Computed values

ωB97M-V/SMD//B3LYP-D4 run on aqueous-phase scission of the scandium–nitrogen bond in Sc(OH)₂(H₂O)-NHSc(OH)₂(H₂O) (a molecular model for ScN) by the F⁻ ion, 3 additional explicit waters, etchant concentration 1 mol/L, via initial coordination of the entering group to the metal (remark: this method missed its lab check; includes the metal's uptake of water; the metal may hold too few waters; forms with a further bridge, which can be much lower, were left out) finished: Gibbs energy of the reactant complex relative to the separated reactants (25 °C) = -50.6 kJ/mol, Gibbs energy of the first transition state relative to the separated reactants (Sc-F forms, 25 °C) = -23.5 kJ/mol, Gibbs energy of the product complex relative to the separated reactants (25 °C) = -139.8 kJ/mol
r2SCAN+rVV10 run on amorphous Zr2Al2O7, reaction Zr-O + H2 → Zr-H + H-O of one molecule with one Zr-O bond, at one 2.16 Å bond picked as typical, with the attacked Zr bonded to 6 O, and the leaving O to 1 Al and 2 Zr at angles of 117° and 125° to the bond, in the product (remark: a learned potential made the glass; other bonds change too; the attacked bond doesn't fully break) finished: distance from the attacked Zr to the leaving O = 2.41 Å, distance from the attacked Zr to the molecule's attacking H = 1.92 Å, distance from the molecule's attacking H to the transferred H = 2.75 Å, distance from the leaving O to the transferred H = 1.00 Å
DFT (r2SCAN) run on oxygen vacancy with incorporated nitrogen near the interface between amorphous HfO₂ and the amorphous InGa₃Zn₂O₈ beneath it, distance from interface 1 into the amorphous HfO₂: 1.0 Å (remark: one site in one model; includes a wider rearrangement of the stack; a lower structure may be missing; the defect moves or rebonds away from this site; not checked against measurements) finished: passivation reaction energy (negative if exothermic) exchanging atoms with N2 molecules (Fermi level at mid-gap of amorphous InGa3Zn2O8) = 0.55 eV, passivation reaction energy (negative if exothermic) from NH3, releasing 3/2 H2 (Fermi level at mid-gap of amorphous InGa3Zn2O8) = 1.54 eV
hybrid DFT (HSE06) run on beta-Si3N4 [P63/m], C on Si's site next to a vacancy of Si, in its lowest form at each charge (remark: the spin is unsure; the supercell may bias an open shell's anisotropy; not checked against measurements) finished: change in formation energy at a hydrostatic volume change of -1.5% (charge 0) = -59 meV, change in formation energy at a hydrostatic volume change of +1.5% (charge 0) = 15 meV, change in formation energy at -2% biaxial strain in the (001) plane (charge 0) = -33 meV, change in formation energy at +2% biaxial strain in the (001) plane (charge 0) = -376 meV, change in formation energy at -1% strain under uniaxial stress along [100] in the most favourable orientation (charge 0) = -145 meV, change in formation energy at +1% strain under uniaxial stress along [100] in the most favourable orientation (charge 0) = -193 meV
G0W0 from r2SCAN + r2SCAN relaxation energies run on magnesium aluminate spinel, Nb on the Mg site (remark: less sure for a partly filled d or f shell; an unsure finite-size correction; the host's gap may be too narrow; not converged with the cell's size; not checked against measurements) finished: transition level above valence band (+3/+2) = 3.68 eV
DFT-LDA run on a bilayer of GaSe-type Ga2SSe (Se-Ga-Ga-S from the bottom) on SnS2 in AbC AccA stacking, sites lettered from the bottom, anions in capitals, strained to a common lattice (remark: not checked against measurements) finished: interlayer spacing between the facing atomic planes = 2.953 Å, electrostatic potential step (vacuum above minus below) = -68.1 mV, interlayer shear mode of rigid layers = 18.8 cm-1, interlayer breathing mode of rigid layers = 31.4 cm-1
HSE06-D3(BJ)//r2SCAN+rVV10 run on CdF₂(111) surface, ligand transfer F* + BCl3 → Cl* + BFCl2, which hands Cl to a top Cd atom (originally bonded to 7 F), periodic surface cell, 1.50 nm² in area (remark: not checked against measurements) finished: energy of the most strongly bound state found (relative to the separated reactants) = -3.09 eV, reaction energy (from the most strongly bound state found to the separated products) = 1.64 eV
harmonic transition-state theory on rev-vdW-DF2 run on I loss from SiH₂I₂* to form SiH₂I* and I* on the Si-terminated (111) facet of C54-type TiSi₂ already bearing 10.3 Cl adatoms per nm², slab area 1.36 × 10⁻¹⁴ cm² per cell (remark: this method missed its lab check on clean surfaces' barriers; the surface itself rearranges; the layer rearranges into a lower form than its reference; the layer has a lower arrangement that the search missed; the barrier may be too high, as the path starts above the reactants' lowest state; counts from the reactant's rearranged layer; the top may be too high, as its layer is in a higher form than the reactant's; may include a further rebuilding of the surface; no saddle was found on the path) finished: log10 of the forward rate constant in s⁻¹ (200 °C) = -10.5, log10 of the forward rate constant in s⁻¹ (300 °C) = -6.2, log10 of the forward rate constant in s⁻¹ (400 °C) = -3.2
LAK on r2SCAN geometries run on amorphous In-Ga-Zn oxide (In:Ga:Zn = 2:1:1), In atom (neighbours O at 2.03, 2.07, 2.12, 2.15 and 2.16 Å; nearest metal In at 3.14 Å; 4.92 Å from the defect) at an O vacancy with one H 3.2 Å away (charge 0; as H on metal; the missing O was bonded to 2 Ga and 1 Zn; the metals nearest to the vacant site are Ga at 1.8 Å, In at 1.9 Å, Zn at 1.9 Å, Ga at 3.2 Å and Ga at 3.3 Å) (remark: a learned potential made the glass; this form is never the stable one in HSE06) finished: net s spin on the atom (in its PAW sphere) = 0.003 electrons, net p spin on the atom (in its PAW sphere) = 0.001 electrons, net d spin on the atom (in its PAW sphere) = 0.001 electrons
hybrid DFT (HSE06) run on diamond cubic silicon [Fd3̄m], defect pair of Co at an interstitial site and substitutional Sn, charge +1, spin 1, about C2v symmetry, nucleus: Co with 9 Si at 2.40 to 2.77 Å and 1 Sn at 2.85 Å, part of the defect and with the most spin finished: net spin on the atom (in its Voronoi cell) = 1.813 electrons, net s spin on the atom (in its PAW sphere) = 0.010 electrons, net p spin on the atom (in its PAW sphere) = 0.009 electrons, net d spin on the atom (in its PAW sphere) = 1.801 electrons
ωB97M-V/SMD//B3LYP-D4 run on the transition state in the aqueous cleavage of the Si-H bond of SiH-H on an edge of a ten-atom cage cut from silicon and capped with H, as on a (100) face (a cluster model of silicon) by water (helped by H3PO4), 3 further explicit waters, etchant at 1 mol/L, direct path with no adduct; at this point: Si-O forms, Si-H breaks and 4 H transfers finished: Si-H Wiberg bond order (bond to the leaving group) = 0.37, intrinsic atomic orbital charge on the central Si = 0.47 e, intrinsic atomic orbital charge on the leaving H = -0.21 e, Si-O Wiberg bond order (forming bond) = 0.35
r2SCAN+rVV10 run on amorphous Si₂N₂O surface terminated with 1.7 NH₂, 3.4 OH and 3.4 NH groups per nm², band of the O-H stretch of OH bonded to Si (one mode per cell), computational cell 1.2 nm² in area (remark: such values missed their lab check in r2SCAN+rVV10; one small patch, and a learned potential made the glass) finished: harmonic wavenumber = 3806 cm-1, anharmonic wavenumber (Morse estimate) = 3620 cm-1, harmonic wavenumber with D in place of H = 2771 cm-1
r2SCAN-D4/SMD//B3LYP-D4 run on Si-Si oxidation by H₂SO₅(aq) at SiHF-Si (edge of H-passivated Si10 cage, Si(100) cluster model), nonconcerted oxidation, 3 additional explicit H₂O, 1 M preformed etchant complex (remark: this method missed its lab check) finished: Gibbs energy of the reactant complex relative to the separated reactants (25 °C) = 33.7 kJ/mol, Gibbs energy of the first transition state relative to the separated reactants (Si-O forms and H transfer, 25 °C) = 82.8 kJ/mol, Gibbs energy of the intermediate relative to the separated reactants (adduct, 25 °C) = 73.7 kJ/mol, Gibbs energy of the second transition state relative to the separated reactants (Si-O forms, Si-Si breaks, O-O breaks and H transfer, 25 °C) = 70.3 kJ/mol, Gibbs energy of the product complex relative to the separated reactants (25 °C) = -459.0 kJ/mol
PBEsol on HSE06 geometries run on HZO [Pc], defect pair of Sc on the Hf site and La on the Hf site, polar orthorhombic phase, Hf and Zr in alternate (001) planes, charge -1, spin 1/2, about C1 symmetry, nucleus: Zr with 7 O at 2.02 to 2.29 Å, 2.09 Å from the atom with the most spin (remark: this charge is never the stable one; the isotropic part is numerically unsure by about 3 MHz; the isotropic part lacks core polarization) finished: isotropic ⁹¹Zr hyperfine coupling a = 10.5 MHz
DFT (r2SCAN) run on amorphous InGaZnO_x (In/Ga/Zn molar ratio 1/2/1), In atom (neighbours O at 2.13, 2.15, 2.17, 2.24, 2.31, 2.37 and 2.59 Å; nearest metal Ga at 3.00 Å), quenched structure 5, no defects (remark: not checked against measurements; a learned potential made the glass) finished: initial-state In 1s binding-energy shift (relative to its element's mean in the defect-free film) = -0.06 eV
vdW-DF2 run on HCl adsorbed on the clean IrO₂(110) surface, coverage 0.83 per nm², reacted: split into Cl (on Ir) and H (on O), 1 Cl-H bond opened (remark: the thin slab distorts) finished: shortest bond from adsorbate Cl to surface Ir = 2.36 Å
LAK on r2SCAN geometries run on amorphous gallium zinc oxide with an atomic Ga:Zn ratio of 1:1, Zn atom (bonded to 4 O; 3.65 Å from the defect) at an O vacancy holding one H (charge +1; as H on metal; the missing O was bonded to 1 Ga and 2 Zn; nearest metals Zn at 1.7 Å, Zn at 2.0 Å, Ga at 2.9 Å, Ga at 3.0 Å and Ga at 3.4 Å) (remark: such values missed their lab check; a learned potential made the glass) finished: quadrupole coupling C_Q of ⁶⁷Zn = 32.5 MHz
DD-PBE0 on HSE06 geometries run on monoclinic zirconia, defect pair of Ga on the Zr site and F on the O site, charge +1, spin 1/2, on the O site with 3 Zr at a mean 2.09 Å, about C1 symmetry, nucleus: Zr with 7 O at 2.04 to 2.33 Å, 2.33 Å from the atom with the most spin (remark: a lower, rearranged state exists; the isotropic part lacks core polarization) finished: axial ⁹¹Zr hyperfine coupling b (A∥ = a + 2b) = 0.34 MHz
LAK with a full core hole on r2SCAN geometries run on amorphous indium zinc oxide with an atomic In:Zn ratio of 1:5, O atom (neighbours Zn at 1.84 Å (which has 4 O), Zn at 1.98 Å (4 O), Zn at 2.05 Å (5 O), In at 2.16 Å (6 O)), no defects, quench #3, broadening = 1 eV, energy calibrated to expt. ZnO peak (remark: not checked against measurements; a learned potential made the glass) finished: peak cross-section of the O K-edge absorption (1st of 4 peaks) = 0.79 Mb, peak cross-section of the O K-edge absorption (2nd of 4 peaks) = 0.85 Mb, peak cross-section of the O K-edge absorption (3rd of 4 peaks) = 0.76 Mb, peak cross-section of the O K-edge absorption (4th of 4 peaks) = 0.39 Mb
harmonic transition-state theory on RPBE//rev-vdW-DF2 run on fragmentation of surface-bound Al(CH₃)₂Cl into Al(CH₃)Cl and CH₃ adsorbates on Al-terminated Al₃Ta(110) after preadsorption of 17.9 × 10¹⁴ Ta atoms/cm², slab area 1.4 × 10⁻¹⁴ cm² per cell (remark: no saddle, as the path falls straight to the products; may be too fast, as any rise to the separated fragments isn't counted; further bonds break past the saddle) finished: log10 of the reaction probability per collision from the gas (300 °C) = 0.0
binary-encounter-Bethe (BEB) theory on G0W0 levels//ωB97X-D3(BJ) run on gaseous As(NH2)(OtBu)2, name: aminobis(tert-butoxy)arsine (remark: not checked against measurements) finished: total electron-impact ionization cross section at 70 eV = 33.6 Å², total electron-impact ionization cross section at 100 eV = 32.8 Å², total electron-impact ionization cross section at 200 eV = 26.1 Å², total electron-impact ionization cross section at 500 eV = 15.3 Å², total electron-impact ionization cross section at 1000 eV = 9.30 Å²
HISS run on polar orthorhombic hafnium oxide [Pca2₁], W on the Hf site, overall spin moment 2 μB when the defect charge is 0, 3 μB when it is -1 (remark: a lower electronic state was found; such values missed their lab check) finished: vertical photoionization energy (electron release from charge -1) = 3.01 eV, vertical emission energy if radiative (hole capture at charge -1) = 3.96 eV, vertical photoionization energy (hole release from charge 0) = 6.97 eV
HSE06 on r2SCAN geometries run on amorphous indium gallium oxide with an atomic In:Ga ratio of 2:1, O atom (bonded to 3 In and 1 Ga; 2.60 Å from the defect) at an O vacancy (charge 0; the missing O was bonded to 2 In and 1 Ga; nearest metals In at 1.9 Å, In at 2.1 Å, Ga at 2.2 Å, In at 3.6 Å and In at 3.6 Å) (remark: such values missed their lab check; a learned potential made the glass; it may ionize in a larger cell) finished: quadrupole coupling C_Q of ¹⁷O = -3.38 MHz
PBEsol on r2SCAN geometries run on Na substituting for Ta in amorphous Ta₃₉Al₁₄N₄₇, average over sites (remark: not checked against measurements; a learned potential made the glass) finished: substitution energy (against bulk Na and bulk Ta) = 1.74 eV